Calculated properties

Crystal & Space group & Theory & Remark & Result & experiment \\
\hline
cubic Y2O3 & Ia-3 & DFT (r2SCAN) & - & calculated least direct gap 4.70 eV & band gap 5.6 eV (approximate) \\
Bi3O2S3 & C2/m & hybrid DFT (HSE06) & - & calculated least direct gap 0.92 eV & - \\
SmP3O9 & C2221 & hybrid DFT (HSE06) & 4f levels left out & calculated least direct gap 7.57 eV & - \\
CuMn$_{3}$Br$_{8}$ & C2/m & r²SCAN+U+rVV10 & - & calculated least direct gap 0.23 eV & - \\
NdScI$_{3}$ & C2/m & r²SCAN+rVV10 & 4f levels left out & calculated least direct gap 0.62 eV & - \\
CuSnIrS$_{4}$ & P4$_{1}$22 & hybrid DFT (HSE06) & - & calculated least direct gap 2.13 eV & - \\
K$_{2}$PtSe$_{2}$ & Immm & hybrid DFT (HSE06) & - & calculated least direct gap 2.63 eV & - \\
Cu2BeGeSe4 & I-42m & hybrid DFT (HSE06) & - & calculated least direct gap 0.88 eV; density 5.33 g/cm³; energy above competing phases 24 meV/atom & - \\
Tl$_{2}$SeBr$_{4}$ & I4/mmm & HSEsol & - & calculated least direct gap 2.57 eV; calculated band gap with spin-orbit coupling 2.17 eV; density 5.64 g/cm³; energy above competing phases 48 meV/atom & - \\
orthorhombic dicalcium silicide & Pnma & HSE06+D3 & - & calculated least direct gap 0.53 eV; density 2.31 g/cm³; energy above competing phases -51 meV/atom & band gap 0.9 eV (298 K), density 2.17 g/cm³ (PbCl2 type) \\
Li4Ni3Mn(PO4)4 & Pm & r²SCAN+U & - & calculated least direct gap 3.06 eV & - \\
Be$_{4}$Te$_{3}$Se & I$\bar{4}$2m & hybrid DFT (HSE06) & - & calculated least direct gap 2.74 eV & - \\
Tm$_{3}$B$_{5}$O$_{12}$ & Pmna & hybrid DFT (HSE06) & 4f levels left out & calculated least direct gap 7.24 eV; calculated band gap with spin-orbit coupling 7.15 eV & - \\
CsAgCl$_{4}$ & C2/c & hybrid DFT (HSE06) & - & calculated least direct gap 2.19 eV & - \\
NaAlPH & P6$_{3}$mc & hybrid DFT (HSE06) & - & calculated least direct gap 3.79 eV & - \\
Be$_{2}$Ge$_{2}$AsP$_{3}$ & C2 & hybrid DFT (HSE06) & - & calculated least direct gap 1.80 eV; calculated band gap with spin-orbit coupling 1.41 eV; density 3.83 g/cm³; energy above competing phases 4 meV/atom & - \\
Rb$_{4}$MgF$_{6}$ & R$\bar{3}$c & hybrid DFT (HSE06) & - & calculated least direct gap 7.85 eV & - \\
MgCdZn2S4 & I-42m & r²SCAN+rVV10 & - & calculated least direct gap 2.60 eV & - \\
CaCdZn$_{2}$Se$_{4}$ & I$\bar{4}$2m & hybrid DFT (HSE06) & - & calculated least direct gap 2.41 eV & - \\
La$_{4}$Ti$_{5}$Si$_{4}$O$_{22}$ & C2/m & hybrid DFT (HSE06) & - & calculated least direct gap 1.34 eV; density 4.92 g/cm³; energy above competing phases -4 meV/atom & - \\
YInTe3 & Cmc21 & HSE06+D3 & - & calculated least direct gap 1.19 eV; density 6.01 g/cm³; energy above competing phases 103 meV/atom & - \\
Pb$_{2}$Ti$_{3}$O$_{8}$ & C2/m & hybrid DFT (HSE06) & - & calculated least direct gap 3.11 eV; calculated band gap with spin-orbit coupling 2.82 eV & - \\
monoclinic LaTaO4 & P21/c & r²SCANh & - & calculated least direct gap 4.98 eV; calculated band gap with spin-orbit coupling 4.82 eV; density 7.81 g/cm³; energy above competing phases -56 meV/atom & - \\
HfSn2O4 & P42/mbc & hybrid DFT (HSE06) & - & calculated least direct gap 2.57 eV & - \\